Calculated properties

## aqueous [LaBr(H2O)7]²⁺, square antiprismatic, singlet
B3LYP-D4/C-PCM with 12 explicit outer waters results
remark: a species often fell apart among outer waters
mean distance from lanthanum to the coordinated bromine atoms: 3.310 Å
average La–Ow bond distance: 2.624 Å
hydrogen-bond number NHB (donor: solute, acceptor: outer waters): 11
number of HOH···solute hydrogen bonds from the outer waters: 5

## gaseous IrH(PF3)4, name: hydridotetrakis(trifluorophosphine)iridium
G0W0@ωB97X-D3(BJ)//ωB97X-D3(BJ) results
remark: not checked against measurements
ionization energy of occupied level 13, counted from the highest, degenerate levels grouped: 19.6 eV
ionization energy of occupied level 14, counted from the highest, degenerate levels grouped: 19.7 eV
ionization energy of occupied level 15, counted from the highest, degenerate levels grouped: 20.1 eV
ionization energy of occupied level 16, counted from the highest, degenerate levels grouped: 22.8 eV
ionization energy of occupied level 17, counted from the highest, degenerate levels grouped: 23.1 eV
ionization energy of occupied level 18, counted from the highest, degenerate levels grouped: 38.6 eV

## Ta(110) at a terrace loading of 4.9 Cl/nm², etch step *TaOCl + *Cl → TaOCl2(g) (the Ta is an adatom, and takes Cl from the terrace), periodic surface cell, 1.23 nm² in area
RPBE//r2SCAN+rVV10 results
remark: not checked against measurements; the open-shell product is less sure
overall barrier including desorption (largest rise from any state to a later one): 3.24 eV

## [VF2(OH)2(H2O)2]⁻ in aqueous solution, geometry: octahedral, multiplicity: 3
B3LYP-D4/C-PCM with 12 explicit outer waters results
mean distance from vanadium to the coordinated fluorine atoms: 1.974 Å
d_avg(V–OH): 1.931 Å
average V–Ow bond distance: 2.155 Å
hydrogen-bond number NHB (donor: solute, acceptor: outer waters): 4
number of HOH···solute hydrogen bonds from the outer waters: 7

## CH2C adsorbed on Ir(111) with an C precoverage of 3.9 nm⁻², slab area 1.03 × 10⁻¹⁴ cm² per cell
r2SCAN+rVV10//rev-vdW-DF2 results
remark: the same calculation in rev-vdW-DF2 missed its lab check on clean surfaces; the search may have missed a lower arrangement of the layer
formation energy ΔEf with respect to gaseous CH4 and H2: 1.92 eV
adsorption energy difference from the bare surface (positive if weaker): 0.51 eV

## amorphous Ga-Zn oxide (Ga:Zn = 1:5), O atom (neighbours Zn at 1.94 Å (which has 3 O), Zn at 1.96 Å (4 O), Zn at 2.01 Å (4 O), Zn at 2.03 Å (4 O); 2.75 Å from the defect) at an O vacancy holding one H (charge -1; as H on metal; the missing O was bonded to 5 Zn; nearest metals Zn at 2.0 Å, Zn at 2.0 Å, Zn at 2.2 Å, Zn at 2.4 Å and Zn at 2.5 Å)
r2SCAN ΔSCF results
remark: not checked against measurements; a learned potential made the glass; it may ionize in a larger cell; metals trap two of the electrons, and in HSE06 such forms are almost never as stable as charge +1; without the cell's charged background, about 0.2 eV higher per unit of positive charge
O 1s core-level binding energy shift relative to the O average in the defect-free film: -0.08 eV

## 4H-SiC (space group P63mc), S on C's site next to interstitial C, on the hexagonal site of C, net spin 1 μB at charge +1 and 0 μB at charge 0, in a metastable form at charge +1
DD-r2SCAN results
remark: it has rearranged away from the named sites; one vibration describes it poorly; such barriers missed their lab check, and real ones can be far lower
classical hole capture barrier at charge 0 from the configuration coordinate diagram: 0.29 eV
Marcus hole-capture barrier, q = 0: 0.02 eV

## [Fe(C6H12NO4)(H2O)2]²⁺(aq), distorted octahedral, sextet, ligand bound by 2 alcohol OH, 1 amine N and 1 carboxyl O, protonated at coordinated alcohol O ×2; ligand, in any protonation state: bicinate
B3LYP-D4/C-PCM with no outer waters results
O-H bond distance (most positive H): 0.973 Å
zero-point energy (ZPE): 638.7 kJ/mol
co-ordination number of the iron centre: 6

## ordered inverse spinel zinc orthostannate (space group P4122), point defect Mg_Sn
DD-RSH-CAM results
nearest-neighbour distance dNN of Mg (neighbour: O), charge -2: 2.03 Å
distance of the Mg atom from the lattice site, charge -2: 0.03 Å

## m-hafnium oxide, point defect Ni_Hf, charge state -2, 2 unpaired electrons, free-carrier scattering neglected, defect concentration 1 × 10²⁰ cm⁻³
r2SCAN + T-matrix and Boltzmann transport results
remark: this method missed its lab check on dopants that give free carriers; the defect's scattering is probably a little low; leaves out scattering by the defect's spin or reorientation; the host's anharmonic force constants fit less well than usual
average phonon-defect scattering rate at 1.5 THz: 4.1 ns⁻¹
average phonon-defect scattering rate at 2 THz: 14 ns⁻¹
average phonon-defect scattering rate at 3 THz: 58 ns⁻¹
average phonon-defect scattering rate at 4 THz: 68 ns⁻¹
average phonon-defect scattering rate at 6 THz: 61 ns⁻¹
average phonon-defect scattering rate at 8 THz: 81 ns⁻¹

## divanadium nitride (space group P-31m), vacancy-assisted lithium migration, V-site substitutional–vacancy pair, vacancy also on the V site
PBEsol on r2SCAN geometries results
remark: the same calculation in r2SCAN missed its lab check; a structure wasn't relaxed in its final electronic state
diffusion activation energy at constant vacancy concentration: 2.58 eV

## reaction Pt(CH2CHCH2)2* → Pt(CH2CHCH2)* + CH2CHCH2* on Si-terminated PtSi(011) (axes b < a < c) precovered with 3.8 N(CH3)2 per nm², slab area 1.58 × 10⁻¹⁴ cm² per cell
harmonic transition-state theory on optB88-vdW//rev-vdW-DF2 results
remark: the same calculation in rev-vdW-DF2 missed its lab check on clean surfaces' barriers; may be too fast, as any rise to the separated fragments isn't counted
base-10 logarithm of the forward reaction rate constant in s⁻¹ at 200 °C: 9.8
base-10 logarithm of the forward reaction rate constant in s⁻¹ at 300 °C: 10.3
base-10 logarithm of the forward reaction rate constant in s⁻¹ at 400 °C: 10.7
log10(reaction probability per collision from the gas) at 300 °C, site blocking by the layer ignored: 0.0

## tungsten disilicide (space group I4/mmm), point defect Ge_W
r2SCAN results
Ge Bader charge: 0.02 e
atomic magnetic moment of germanium: 0 Bohr magnetons
Ω_rel: 7.7 Å^3
d_min(Ge-Si): 2.68 Å
d_min(Ge-W): 3.16 Å

## Ru2Al3 (space group I4/mmm), vacancy-assisted silicon migration, from substitutional Si on the Ru sublattice plus an Ru vacancy, the most stable pair having Si on an Al site
PBEsol on r2SCAN geometries results
remark: the same calculation in r2SCAN missed its lab check; may not be converged with the cell's size; an upper bound
diffusion activation energy at constant vacancy concentration: 2.04 eV

## amorphous multicomponent oxide with In, Ga and Zn cations in a mole ratio of 4:1:1, In atom (bonded to 6 O; 3.77 Å from the defect) at interstitial H (charge -1; as a hydroxyl; nearest metals In at 2.6 Å, In at 2.7 Å, In at 2.8 Å, Zn at 3.2 Å and In at 3.2 Å)
r2SCAN results
remark: not checked against measurements; a learned potential made the glass; it may ionize in a larger cell; metals trap two of the electrons, and in HSE06 such forms are almost never as stable as charge +1; without the cell's charged background, about 0.2 eV higher per unit of positive charge; with the core hole its sign may differ
initial-state indium 1s core-electron binding energy minus its mean value in the film without defects: -0.41 eV
change in the atom's initial-state In 1s binding energy on introducing the defect: 0.12 eV

## N interstitial diffusion within the plane of the Σ5 (310)[001] symmetric tilt GB in CsCl-type NiAl
PBEsol results
remark: not checked against measurements
barrier height for diffusive migration along [001]: 0.37 eV
barrier height for diffusive migration along [1-30]: 1.40 eV
excess migration barrier over bulk for the easiest direction: -0.14 eV
migration barrier in the easiest direction minus the bulk's, plus the segregation energy: -1.41 eV

## amorphous multicomponent oxide with In, Ga and Zn cations in a mole ratio of 3:2:1, O atom (bonded to 1 In and 2 Ga; 2.79 Å from the defect) at an O vacancy holding one H (charge -1; as H on metal; the missing O was bonded to 2 In and 2 Ga; nearest metals Ga at 1.6 Å, Ga at 1.7 Å, In at 2.5 Å, In at 2.9 Å and In at 3.5 Å)
r2SCAN results
remark: not checked against measurements; a learned potential made the glass; metals trap two of the electrons, and in HSE06 such forms are almost never as stable as charge +1; includes a lasting rearrangement of the glass; without the cell's charged background, about 0.2 eV higher per unit of positive charge; with the core hole its sign may differ
initial-state oxygen 1s core-electron binding energy minus its mean value in the film without defects: 0.07 eV
change in the atom's initial-state O 1s binding energy on introducing the defect: -0.07 eV

## bare W(110), band of the bend of CH bonded to two C and W (mixed with the C-C stretch of CH bonded to two C and W; the 4th highest in wavenumber of 7 such; 2 modes per cell) at the reacting site after the step aniline → NHPh* + H* (aniline dissociates at a bond to H), 1.1 nm² cell
rev-vdW-DF2 results
remark: such values missed their lab check in r2SCAN+rVV10; the product may have lower forms
intensity-weighted mean harmonic frequency: 939 cm⁻¹

## Ni2Al3 (space group P-3m1), free-standing 1.11 nm thick (10-10) film, 10 atomic layers, both faces Al-terminated, 300 K, current along [0001]
RPBE on rescaled r2SCAN geometries results
remark: not checked against measurements
G_ball/W (ΔEF = -0.2 eV): 4.89 G₀/nm
G_ball/W (ΔEF = -0.1 eV): 4.36 G₀/nm
G_ball/W (ΔEF = +0.1 eV): 5.39 G₀/nm
G_ball/W (ΔEF = +0.2 eV): 5.94 G₀/nm

## unsupported (101) thin film of I41/amd anatase TiO2 with a thickness of 6 metal-atom layers, 2×1, no adsorbates, 2 Ga_Ti + 1 V_O / 39 Å², dopants mid-film
r2SCAN on r2SCAN+rVV10 geometries results
remark: not checked against measurements
solution energy (taking up β-Ga2O3 and giving off rutile TiO2): 0.923 eV per Ga
absolute change on doping in the vacuum-level difference between the two faces: 0.05 eV

## otherwise clean InP(111)A-2x2, reaction C(CH3)3* → H* + CH2C(CH3)2(g) (β-hydride elimination; the group's β H atom goes to the In atom that bore the alkyl) at two bonded surface atoms (In-C(CH3)3 and bare P), slab model with a 1.80 nm² lateral cell
rev-vdW-DF2//r2SCAN+rVV10 results
remark: not checked against measurements
reaction energy with products at infinite separation: 1.17 eV

## 2H-MoSe2 (space group P63/mmc), Ni on Mo's site
HSE06 results
remark: a charge may not be stable; this method missed its lab check
q_max (stable charge states): 1 e
lowest value of q among the stable charge states: -2 e

## diamond-cubic germanium, nearest-neighbor Sb_Ge–P_Ge pair, exp. lattice, q = 0, C3v
HSE06 results
mean P–Ge distance over 3 neighbors of the defect P atom in a 64-site cell with one k-point: 2.345 Å

## gas-phase silylation reaction SiF4 + SiHCl3 → SiCl3SiF3 + HF
PW6B95-D3(BJ)//ωB97X-D3(BJ) results
remark: not checked against measurements
reaction enthalpy ΔHr (298 K): 162.2 kJ/mol

## the aqueous cleavage of the Si-Ge bond of Si(GeH3)2(OH)-GeH3 (a cluster model of SiGe) by HF2⁻ with NH4⁺, 3 further explicit waters, etchant at 1 mol/L, its parts already together, associative path
ωB97M-V/SMD//B3LYP-D4 results
remark: this method missed its lab check; the change with temperature is unreliable; ωB97M-V's barriers for Ge and SiGe are far above those from measured etch rates
free energy of activation ΔG_act (80 °C, max. rise from reactants or any prior minimum): 70.9 kJ/mol
log10 of the reaction rate per bond in 1/s from the Eyring equation at 80 °C with the preassociated etchant complex at 1 M: 2.4

## extra Ir in BPSG doped at 3 B and 2 P per 14 Si, in charge state +1, EF = (E_VBM + E_CBM)/2, averaged over the most favourable site per cell
r2SCAN results
remark: not checked against measurements; the glass is a bond-switching model
formation energy in the Ir-rich limit (bulk Ir reference): 5.17 eV
solution energy referenced to the isolated Ir atom: -1.93 eV

## bare Si0.5Ge0.5(100), with buckled dimers (p(2×2)), etch step (*Ge)(*GeF)(*Si)SiF → the surface without it + SiF2(g) (SiF2 leaving, with its neighbour's F; once the site has reacted with 1 F2), 1.22 nm² cell
r2SCAN+rVV10 results
remark: for the first to leave a perfect terrace; one random arrangement of the alloy
Δμ⊥ per cell (outward positive, post-step minus pre-step surface, any gas product gone): 0.35 e Å

## the reaction CH* → C* + H* on Si-terminated HfSi(210) (axes b < c < a)
harmonic transition-state theory on optB88-vdW//rev-vdW-DF2 results
remark: the same calculation in rev-vdW-DF2 missed its lab check on barriers; the surface itself rearranges
log10 of the reverse reaction rate per site in s⁻¹ at unit coverages and 300 °C: 4.8

## SiC(CH3)(CHC(CH3)(O))(O)(ad) on the rhodium (100) crystal face
rev-vdW-DF2 results
C–H bond length in the adsorbate: 1.16 Å
C–Si bond length in the adsorbate: 2.16 Å

## Ruddlesden-Popper Sr5Ti4O13 supercell (2 f.u.) in which Zr replaces 2 of the Ti atoms, lowest arrangement found, stress-free, space group Cc, the ideal Ruddlesden-Popper cell's axes a ≤ b
r2SCAN+rVV10 results
remark: not checked against measurements; the cell is polar, so this may be a frozen ferroelectric's response; includes local shifts around the defects
ionic polarization calculated from formal charges: 3.6 μC/cm2

## WBr5···SiH3N(CH3)2 reactant complex on the gas-phase ligand-exchange pathway to W(N(CH3)2)Br4 + SiH3Br, doublet state
r2SCAN-D4//ωB97X-D3(BJ) results
remark: not checked against measurements; strong spin-orbit coupling is left out
relative enthalpy at 298 K (vs. separated reactants): -55.0 kJ/mol

## wurtzite AlN with Be on 25% of the cation sites and Ge on 25% of the cation sites, stress-free, one quasi-random Al24Be12Ge12N48 cell, uniform polarization reversal through the layered hexagonal structure
PBEsol results
remark: the same calculation in r2SCAN+rVV10 missed its lab check; real films switch at far lower fields
intrinsic coercive field from the maximum slope of the switching path, forward: 34.5 MV/cm
homogeneous-switching coercive field from the path's steepest slope, backward: 33.8 MV/cm